* ZrTiNb2Ni4Si8 (space group I4mm, tetragonal): MS-PBEl electronic DOS in a window of about ±0.4 eV centered on the Fermi energy 0.610 states/eV per atom
* gamma-Ti3O5 (space group C2/c), Bi substituting for Ti (site 1 of 2), 1 in 12: BEEF-vdW electronic DOS in a window of about ±0.4 eV centered on the Fermi energy 0.518 states/eV per atom
* Sc2HfPt9 (space group P4/mmm, tetragonal): LDA electronic DOS in a window of about ±0.4 eV centered on the Fermi energy 0.535 states/eV per atom
* tungsten monoboride (space group C2/c, monoclinic), platinum substitutional on tungsten (PtW), substitution level 1/14: r2SCAN+SOC electronic DOS in a window of about ±0.4 eV centered on the Fermi energy 0.354 states/eV per atom
* Ta3Sn (space group Pm-3n, cubic), silver substitutional on tantalum (AgTa), substitution level 1/24: PBEsol electronic DOS in a window of about ±0.4 eV centered on the Fermi energy 0.809 states/eV per atom
* tetragonal diiron boride (space group I4/mcm, tetragonal), antimony substitutional on iron (SbFe), substitution level 1/16: PBEsol electronic DOS in a window of about ±0.4 eV centered on the Fermi energy 0.839 states/eV per atom, spin polarization around the Fermi energy -15.00 %, total spin moment per cell 23.93 Bohr magnetons, maximum local spin moment 1.930 Bohr magnetons
* Hf4Ti2Si3Ge (space group Amm2, orthorhombic): r²SCAN electronic DOS in a window of about ±0.4 eV centered on the Fermi energy 0.716 states/eV per atom, Hill shear modulus 107.0 GPa, Hill Young's modulus EH 260.0 GPa, energy relative to the composition-weighted average of Hf2TiSi2 and Hf2TiGe2 in their P4/mbm forms 0.773 meV/atom, νH 0.215, polycrystalline longitudinal elastic wave velocity vl 5.637 km/s
* NbW4Si10 (space group I4/mmm, tetragonal), arsenic substitutional on silicon (AsSi) (site 3 of 5), x_As = 5%: BEEF-vdW electronic DOS in a window of about ±0.4 eV centered on the Fermi energy 0.211 states/eV per atom
* In2Ga6N7Sb (space group Pm, monoclinic): SG4 electronic DOS in a window of about ±0.4 eV centered on the Fermi energy 0.105 states/eV per atom
* VNbMo2O10 (space group P4mm, tetragonal), neutral oxygen-site vacancy (v_O) (next to 1 Nb), 28 atoms/cell: r2SCAN-L electronic DOS in a window of about ±0.4 eV centered on the Fermi energy 0.308 states/eV per atom, spin polarization around the Fermi energy 7.65 %, total spin moment per cell 3.863 Bohr magnetons, maximum local spin moment 0.788 Bohr magnetons
* Ta3NbCo12 (space group P-6m2, hexagonal), neutral tantalum-site vacancy (VTa) (site 2 of 2), 48 atoms/cell: PBEsol electronic DOS in a window of about ±0.4 eV centered on the Fermi energy 1.247 states/eV per atom, spin polarization around the Fermi energy -6.41 %, total spin moment per cell 7.539 Bohr magnetons, maximum local spin moment 0.903 Bohr magnetons
* HfTa3C2 (space group P-3m1), Na substituting for Hf, 16.7% Na: SCAN+rVV10 electronic DOS in a window of about ±0.4 eV centered on the Fermi energy 0.463 states/eV per atom
* In3Al3N2As4 (space group P3m1, trigonal), neutral indium-site vacancy (VIn) (next to 3 N), 36 atoms/cell: HSE06 electronic DOS in a window of about ±0.4 eV centered on the Fermi energy 0.271 states/eV per atom
* Hf2Pd3Ag (space group P4mm, tetragonal), neutral hafnium-on-palladium antisite defect (HfPd) (next to 1 Ag, 5 Hf and 4 Pd), 24 atoms/cell: r2SCAN+SOC electronic DOS in a window of about ±0.4 eV centered on the Fermi energy 0.482 states/eV per atom
* Nb2SiSTe (space group P3m1, trigonal): r2SCAN+D3(BJ) electronic DOS in a window of about ±0.4 eV centered on the Fermi energy 0.354 states/eV per atom
* NaTi2O4 (space group Fd-3m, cubic): PBEsol electronic DOS in a window of about ±0.4 eV centered on the Fermi energy 0.337 states/eV per atom
* D019 WIr3, sodium substitutional on iridium (NaIr), substitution level 1/18: PBEsol electronic DOS in a window of about ±0.4 eV centered on the Fermi energy 0.551 states/eV per atom
* GaSn7Si6Ge10 (space group P1, triclinic), dopants far apart: AM05 (remark: doubtful) electronic DOS in a window of about ±0.4 eV centered on the Fermi energy 0.122 states/eV per atom
* Pd3AuSn2Sb6 (space group R-3, rhombohedral), copper substitutional on palladium (CuPd), substitution level 1/6: r2SCAN+rVV10+SOC electronic DOS in a window of about ±0.4 eV centered on the Fermi energy 0.425 states/eV per atom
* TiNbCAs (space group P63mc), neutral As interstitial, 32-atom cell: GAM electronic DOS in a window of about ±0.4 eV centered on the Fermi energy 0.361 states/eV per atom
* Mo3Al2C (space group P4_132, cubic), cobalt substitutional on molybdenum (CoMo), substitution level 1/12: r²SCAN electronic DOS in a window of about ±0.4 eV centered on the Fermi energy 0.590 states/eV per atom
* RhPt2In4 (space group C2/m, monoclinic): PBEsol electronic DOS in a window of about ±0.4 eV centered on the Fermi energy 0.488 states/eV per atom
* SrPd2SnAs (space group P4/nmm, tetragonal), neutral tin-site vacancy (VSn), 30 atoms/cell: r²SCAN electronic DOS in a window of about ±0.4 eV centered on the Fermi energy 0.418 states/eV per atom
* TiPd6Bi (space group P4/mmm), neutral Ti-on-Bi antisite, 32-atom cell: r2SCAN+D3(BJ)-ATM electronic DOS in a window of about ±0.4 eV centered on the Fermi energy 0.431 states/eV per atom